First-principles data

Nb2WCN2 (11-20) surface (P-6m2, hexagonal), 4.4 Å film by r2SCAN+SOC → density of electronic states g(E) within roughly 0.2 eV on either side of the Fermi level 0.655 states/eV per atom
Fe7Co2 (P-3m1) by optPBE-vdW → density of electronic states g(E) within roughly 0.2 eV on either side of the Fermi level 0.689 states/eV per atom, spin polarization near E_F 14.36 %, largest single-site spin moment (m_max) 2.520 μB
Sc5ZrRh4 intermetallic (P4/mmm, tetragonal), (1 1 0) face, 4.5 Å film by HSE06 → density of electronic states g(E) within roughly 0.2 eV on either side of the Fermi level 0.401 states/eV per atom
Rh2Pt (P-3m1) by PBEsol → density of electronic states g(E) within roughly 0.2 eV on either side of the Fermi level 1.548 states/eV per atom, average Fermi velocity 4.228 10⁵ m/s
TiV4Pt5 intermetallic (P4/mmm, tetragonal), (1 1 0) face, 5.7 Å film by r2SCAN+D3(BJ) → density of electronic states g(E) within roughly 0.2 eV on either side of the Fermi level 1.102 states/eV per atom, spin polarization near E_F 25.96 %, largest single-site spin moment (m_max) 2.302 μB
BaGa intermetallic (P63/mmc, hexagonal), (11-20) face, 16.8 Å film by LDA+SOC (remark: doubtful) → density of electronic states g(E) within roughly 0.2 eV on either side of the Fermi level 1.078 states/eV per atom
Y2Co2Ga intermetallic (Cmmm, orthorhombic), (1 0 0) face, 5.6 Å film by HSE06 → density of electronic states g(E) within roughly 0.2 eV on either side of the Fermi level 0.466 states/eV per atom, spin polarization near E_F -21.64 %, largest single-site spin moment (m_max) 1.798 μB
RhCo4 intermetallic (R-3m, rhombohedral) by LDA → density of electronic states g(E) within roughly 0.2 eV on either side of the Fermi level 1.438 states/eV per atom, spin polarization near E_F -26.13 %, largest single-site spin moment (m_max) 1.599 μB
ruthenium palladium phosphide RuPdP (F-43m, cubic) by optB88-vdW → density of electronic states g(E) within roughly 0.2 eV on either side of the Fermi level 0.446 states/eV per atom, average Fermi velocity 6.421 10⁵ m/s
lanthanum nickel germanide La2Ni3Ge (P-6m2, hexagonal), (11-20) face, 8.2 Å film by r2SCAN+rVV10 → density of electronic states g(E) within roughly 0.2 eV on either side of the Fermi level 0.939 states/eV per atom
TiVC2 (P63/mmc), (11-20) surface, 7.4 Å film by WC → density of electronic states g(E) within roughly 0.2 eV on either side of the Fermi level 0.527 states/eV per atom, spin polarization near E_F 49.15 %, largest single-site spin moment (m_max) 1.113 μB
MgLaPd2Al intermetallic (P4/nmm, tetragonal) by HISS → density of electronic states g(E) within roughly 0.2 eV on either side of the Fermi level 0.515 states/eV per atom
Mo2CoNi intermetallic (I4/mmm, tetragonal), (1 0 0) face, 3.7 Å film by LDA (remark: doubtful) → density of electronic states g(E) within roughly 0.2 eV on either side of the Fermi level 1.099 states/eV per atom
YNiCu intermetallic, (110) slab, about 9 Å thick (on the ordered crystal's own axes), with Ag for the outermost Cu by HSE06 → density of electronic states g(E) within roughly 0.2 eV on either side of the Fermi level 0.415 states/eV per atom
NbPd, (101) film, about 9 Å thick ({111} on the underlying cubic axes), with Mn for the outermost Nb by SCAN+rVV10 → density of electronic states g(E) within roughly 0.2 eV on either side of the Fermi level 0.697 states/eV per atom, spin polarization near E_F -9.94 %, largest single-site spin moment (m_max) 4.209 μB
Nb2MoCo intermetallic (Fm-3m, cubic), (1 1 0) face, 4.4 Å film by r²SCAN → density of electronic states g(E) within roughly 0.2 eV on either side of the Fermi level 0.914 states/eV per atom, spin polarization near E_F 27.86 %, largest single-site spin moment (m_max) 1.319 μB
CoPdNi2 intermetallic (R3m, rhombohedral) by HSE06 → density of electronic states g(E) within roughly 0.2 eV on either side of the Fermi level 0.482 states/eV per atom, spin polarization near E_F -51.01 %, largest single-site spin moment (m_max) 2.087 μB
BaTiPt intermetallic (P4/nmm, tetragonal) by MS-PBEl → density of electronic states g(E) within roughly 0.2 eV on either side of the Fermi level 1.232 states/eV per atom
Pd8SbP2 (1 0 0) surface (C2/m, monoclinic), 3.5 Å film by LDA → density of electronic states g(E) within roughly 0.2 eV on either side of the Fermi level 0.812 states/eV per atom
calcium gold arsenide CaAuAs (P-6m2, hexagonal), (11-20) face, 15.2 Å film by rev-vdW-DF2 → density of electronic states g(E) within roughly 0.2 eV on either side of the Fermi level 0.288 states/eV per atom
V4WRu (Cmmm), (100) surface, 8.4 Å film by optB88-vdW → density of electronic states g(E) within roughly 0.2 eV on either side of the Fermi level 0.946 states/eV per atom
platinum gallium silicide Pt2GaSi (P21/m, monoclinic), (0 0 1) face, 18.7 Å film by HSE06 → density of electronic states g(E) within roughly 0.2 eV on either side of the Fermi level 0.243 states/eV per atom
Y4PdZn2Al (R-3m), (10-10) surface, 7.2 Å film by r2SCAN+SOC → density of electronic states g(E) within roughly 0.2 eV on either side of the Fermi level 0.826 states/eV per atom
NbPd2 intermetallic (Immm, orthorhombic), (0 1 0) face, 11.7 Å film by PBEsol → density of electronic states g(E) within roughly 0.2 eV on either side of the Fermi level 0.878 states/eV per atom